Computed values

Formula	Space group	Case	Functional	Net magnetic moment [μB per atom]
PtCo2W	#119	(100) facet, t_film = 5.5 Å	r²SCAN	0.82